[PBE+D3] chalcopyrite AgGaS2 in I-42d, (110) surface, 4.1 Å film: ionization potential = 6.27 eV
[DFT-LDA] Ni2Ge in P6_3/mmc, Cd-for-Ge substitution, Cd doping level: 25%: density of states within about 0.4 eV of the Fermi level = 0.647 states/eV per atom
[optB88-vdW] (0001) corundum-type Rh2O3 surface, 9.2 Å thick layer: calculated smallest direct gap = 0.499 eV [experiment: bulk Rh2O3 (III, Pbca): band gap = 1.2 eV]
[DFT (PBEsol)] Cu2InGaO4 in P-3m1, Cd substituting for In, 1 in 4: lattice constant a = 3.136 Å, lattice constant c = 11.57 Å, mean distance from the doped site to its 6 nearest neighbours = 2.231 Å, change in volume per atom = 0.216 %